Calculated properties

oxidation of the Si-Si linkage in SiH₂(SiH₃)-SiH₃ (a molecular model of silicon) in aqueous media with H₂O₂ as the oxidant, explicit solvation by 3 extra waters, 1 molar etchant, oxidation in more than one elementary step
functional: ωB97M-V/SMD//B3LYP-D4
remark: this method missed its lab check
Gibbs energy barrier at 25 °C (largest rise from the reactants or any minimum reached first): 134.6 kJ/mol
log10 of the Eyring rate per bond in s⁻¹ (25 °C, 1 mol/L of etchant): -10.8
log10 of the second-order Eyring rate constant per bond in L mol⁻¹ s⁻¹ (25 °C, dilute limit): -10.8

aqueous SiH(SiH₃)₂-H + HF₂⁻ reaction (Si-H cleavage, Si cluster model), 3 additional explicit water molecules, 1 M etchant, associative mechanism
functional: LC-ωPBE-D3(BJ)/SMD//B3LYP-D4
remark: this method missed its lab check
Gibbs energy barrier at 25 °C (largest rise from the reactants or any minimum reached first): 82.9 kJ/mol
log10 of the Eyring rate per bond in s⁻¹ (25 °C, 1 mol/L of etchant): -1.7

the aqueous cleavage of the Si-Si bond of SiH2(OH)-SiF3 (a cluster model of silicon) by HF, 3 further explicit waters, etchant at 1 mol/L, associative path
functional: PBE0-D3(BJ)/SMD//B3LYP-D4
remark: this method missed its lab check
Gibbs energy barrier at 25 °C (largest rise from the reactants or any minimum reached first, even off the path): 42.8 kJ/mol
log10 of the Eyring rate per bond in s⁻¹ (25 °C, 1 mol/L of etchant): 5.3

aqueous Si-Ge scission with HF as the etching species (SiH(SiH₃)₂-GeH₃ cluster for SiGe), 3 additional explicit water molecules, 1 M etchant, associative mechanism
functional: PBE0-D3(BJ)/SMD//B3LYP-D4
remark: this method missed its lab check; ωB97M-V's barriers for Ge and SiGe are far above those from measured etch rates
Gibbs energy barrier at 25 °C (largest rise from the reactants or any minimum reached first): 112.5 kJ/mol
log10 of the Eyring rate per bond in s⁻¹ (25 °C, 1 mol/L of etchant): -6.9

hydrolytic cleavage of the Ge–H bond in Ge(OH)₃-H in liquid water, 3 additional explicit water molecules, pure water, direct pathway without an adduct, not the lowest path found
functional: ωB97M-V/SMD//B3LYP-D4
remark: this method missed its lab check; ωB97M-V's barriers for Ge and SiGe are far above those from measured etch rates
Gibbs energy barrier at 25 °C (largest rise from the reactants or any minimum reached first): 145.7 kJ/mol

Si–C scission (cluster: SiF₃-CH₃, model for: low-k OSG, etchant: aq. OH⁻), 4 additional explicit water molecules, 1 M etchant, associative mechanism
functional: ωB97M-V/SMD//B3LYP-D4
remark: this method missed its lab check
Gibbs energy barrier at 25 °C (largest rise from the reactants or any minimum reached first): 136.9 kJ/mol
log10 of the Eyring rate per bond in s⁻¹ (25 °C, 1 mol/L of etchant): -11.2
log10 of the second-order Eyring rate constant per bond in L mol⁻¹ s⁻¹ (25 °C, dilute limit): -3.3

oxidation of the Si–Si bond in the silicon cluster model Si(SiH₃)(OH)F–SiH₃ by aqueous peracetic acid, explicit solvation by 3 extra waters, 1 molar etchant, oxidation in more than one elementary step
functional: r2SCAN-D4/SMD//B3LYP-D4
remark: this method missed its lab check
Gibbs energy barrier at 25 °C (largest rise from the reactants or any minimum reached first): 33.7 kJ/mol
log10 of the Eyring rate per bond in s⁻¹ (25 °C, 1 mol/L of etchant): 6.9

Si–C acid hydrolysis by H₃O⁺(aq) in SiC or SiCO modeled as a Si(CH₂SiH₃)₂(OH)-CH₂SiH₃ cluster, 3 additional explicit water molecules, 1 M etchant, dissociative pathway
functional: PBE0-D3(BJ)/SMD//B3LYP-D4
remark: this method missed its lab check; probably too high, as the hydronium must stay beside the bond
Gibbs energy barrier at 25 °C (largest rise from the reactants or any minimum reached first): 148.9 kJ/mol
log10 of the Eyring rate per bond in s⁻¹ (25 °C, 1 mol/L of etchant): -13.3